First-principles data

## GeS2 (amorphous), reaction Ge-S + H2S → Ge-SH + H-S of one molecule with one Ge-S bond, one bond chosen for product stability, 2.42 Å long, coordination 2 S at the attacked Ge and 2 Ge at the leaving S, angle at that S 89°
PBE0-D3(BJ) on r2SCAN+rVV10 geometries results
remark: a learned potential made the glass; the search may have missed a lower form
calculated product-state energy gap of the cell at the Gamma point: 2.70 eV

## amorphous Ta3N5, reaction Ta-N + CH3OH → Ta-OCH3 + H-N of one molecule with one Ta-N bond, at one 2.11 Å bond picked for a low transition state, with the attacked Ta bonded to 6 N, and the leaving N to 4 Ta at angles of 95°, 119° and 148° to the bond
PBE0-D3(BJ) on r2SCAN+rVV10 geometries results
remark: a learned potential made the glass; the attacked bond doesn't fully break
calculated Γ-point band gap of the cell at the transition state: 2.76 eV
calculated product-state energy gap of the cell at the Gamma point: 2.73 eV

## In2O3 (amorphous), reaction In-O + CH3OH → In-OCH3 + H-O of one molecule with one In-O bond, a single bond of length 2.23 Å selected for low TS energy, target In bound to 5 O, departing O bound to 4 In at 95°, 109° and 111° from the bond
r2SCAN+rVV10 results
remark: a learned potential made the glass
calculated gamma-point energy gap of the simulation cell before exposure to the molecule: 1.03 eV

## boron-doped amorphous silica (4 B per 15 Si, Si30B8O72 supercell), reaction B-O + HCl → B-Cl + H-O of one molecule with one B-O bond, at one 1.36 Å bond between the attacked B (bonded to 3 O) and the leaving O (bonded to 1 B and 1 Si, bond angle 138°), selected for its low transition state
r2SCAN+rVV10 results
remark: the glass is a bond-switching model
calculated gamma-point energy gap of the simulation cell before exposure to the molecule: 6.21 eV
calculated supercell band gap at Γ with the unreacted molecule nearby: 6.25 eV

## TiO2 (amorphous), reaction Ti-O + CH3OH → Ti-OCH3 + H-O of one molecule with one Ti-O bond, for one representative 1.96 Å Ti–O bond, attacked Ti coordinated by 6 O, leaving O by 3 Ti, at 99° and 102° to the breaking bond
PBE0-D3(BJ) on r2SCAN+rVV10 geometries results
remark: a learned potential made the glass; the attacked bond doesn't fully break
calculated Γ-point band gap of the cell at the transition state: 4.46 eV
calculated product-state energy gap of the cell at the Gamma point: 4.75 eV

## Si28B24N54C8H10 model of amorphous SiBCN with 8 at.% hydrogen, reaction Si-N + HBr → Si-Br + H-N of one molecule with one Si-N bond, at one 1.66 Å bond picked as typical, with the attacked Si bonded to 3 N and 1 C, and the leaving N to 1 B and 1 Si at an angle of 144° to the bond
r2SCAN+rVV10 results
remark: the glass is a bond-switching model; this glass's gap and easiest reactions may be those of defects
calculated gamma-point energy gap of the simulation cell before exposure to the molecule: 2.74 eV

## organosilicate glass (SiCOH) in porous form (methyl:Si = 2:3, cell formula Si27C18O45H54), reaction Si-O + CH3OH → Si-OCH3 + H-O of one molecule with one Si-O bond, one 1.63 Å bond chosen for a low-energy final state, first coordination shell 3 O + 1 C around the attacked Si and 2 Si around the leaving O, whose bond angle is 138°
PBE0-D3(BJ) on r2SCAN+rVV10 geometries results
remark: the glass is a bond-switching model
calculated gamma-point energy gap of the simulation cell before exposure to the molecule: 7.82 eV
calculated supercell band gap at Γ with the unreacted molecule nearby: 6.79 eV
calculated product-state energy gap of the cell at the Gamma point: 7.80 eV

## InGaZnO4 (amorphous), reaction Zn-O + CH3OH → Zn-OCH3 + H-O of one molecule with one Zn-O bond, Zn–O scission at a site chosen as representative, 2.01 Å bond, target Zn bound to 4 O, leaving-group O shared by 2 Zn and 2 In at 107°, 118° and 127° to the cleaved bond
PBE0-D3(BJ) on r2SCAN+rVV10 geometries results
remark: a learned potential made the glass; the molecule falls apart with no barrier
calculated product-state energy gap of the cell at the Gamma point: 3.46 eV

## WO3 (amorphous), reaction W-O + H2O → W-OH + H-O of one molecule with one W-O bond, attack at the W of one WO6 unit, 1.83 Å bond taken as typical, leaving O shared by 2 W with a bridging angle of 112°
PBE0-D3(BJ) on r2SCAN+rVV10 geometries results
remark: a learned potential made the glass; its cells are open ones, with large voids; the attacked bond doesn't fully break
calculated Γ-point band gap of the cell at the transition state: 4.07 eV
calculated product-state energy gap of the cell at the Gamma point: 4.19 eV

## borophosphosilicate glass with three B and two P to 14 Si (modelled as Si28B6P4O75), reaction B-O + HBr → B-Br + H-O of one molecule with one B-O bond, at one 1.35 Å bond picked as typical, with the attacked B bonded to 3 O, and the leaving O to 1 B and 1 Si at an angle of 142° to the bond
PBE0-D3(BJ) on r2SCAN+rVV10 geometries results
remark: the glass is a bond-switching model; the highest of 2 saddles
calculated Γ-point band gap of the cell at the transition state: 6.57 eV

## amorphous Y2Si2O7, reaction Si-O + HF → Si-F + H-O of one molecule with one Si-O bond, at one 1.64 Å bond picked for a low transition state, with the attacked Si bonded to 4 O, and the leaving O to 1 Si and 2 Y at angles of 106° and 147° to the bond
r2SCAN+rVV10 results
remark: a learned potential made the glass
calculated gamma-point energy gap of the simulation cell before exposure to the molecule: 4.62 eV

## Zn2SiO4 (amorphous), reaction Si-O + HCl → Si-Cl + H-O of one molecule with one Si-O bond, attack at Si with 4 O nearest neighbors, breaking a typical 1.61 Å bond to O, which has 1 Si and 2 Zn neighbors and bond angles of 108° and 143° with that bond
r2SCAN+rVV10 results
remark: a learned potential made the glass; the molecule falls apart with no barrier; the attacked bond doesn't fully break
calculated product-state energy gap of the cell at the Gamma point: 2.79 eV

## Si2N2O (amorphous), reaction Si-O + CH3OH → Si-OCH3 + H-O of one molecule with one Si-O bond, one bond selected for low ETS, r = 1.63 Å, θ(Si–O–Si) = 122°, nearest neighbors of attacked Si: 3 O and 1 N, of leaving O: 2 Si
PBE0-D3(BJ) on r2SCAN+rVV10 geometries results
remark: a learned potential made the glass
calculated gamma-point energy gap of the simulation cell before exposure to the molecule: 5.91 eV
calculated supercell band gap at Γ with the unreacted molecule nearby: 5.97 eV

## Al3O3N (amorphous), reaction Al-N + HCl → Al-Cl + H-N of one molecule with one Al-N bond, reaction at Al having 1 Al–O and 3 Al–N bonds, cleaving a representative 1.84 Å bond to N that is 4-fold coordinated by Al at 102°, 107° and 118° to the cleaved bond
PBE0-D3(BJ) on r2SCAN+rVV10 geometries results
remark: a learned potential made the glass; the molecule falls apart with no barrier; the attacked bond doesn't fully break
calculated product-state energy gap of the cell at the Gamma point: 5.81 eV

## a-SiOC (9 at.% C, H-free, Si42C10O64 supercell), reaction Si-C + HBr → Si-Br + H-C of one molecule with one Si-C bond, reactive Si–C bond of 1.97 Å, one chosen for a low product, attacked Si bound to 3 O and 1 C, leaving C bound to 4 Si, angles 100°, 110° and 111° to the bond
PBE0-D3(BJ) on r2SCAN+rVV10 geometries results
remark: the glass is a bond-switching model; the highest of 2 saddles; a higher saddle may lie on the way
calculated Γ-point band gap of the cell at the transition state: 5.53 eV

## Zr2Al2O7 (amorphous), reaction Al-O + H2 → Al-H + H-O of one molecule with one Al-O bond, Al–O scission at a site chosen as representative, 2.08 Å bond, target Al bound to 5 O, leaving-group O shared by 2 Al and 2 Zr at 91°, 94° and 109° to the cleaved bond
r2SCAN+rVV10 results
remark: a learned potential made the glass; a higher saddle may lie on the way
calculated Γ-point band gap of the cell at the transition state: 4.39 eV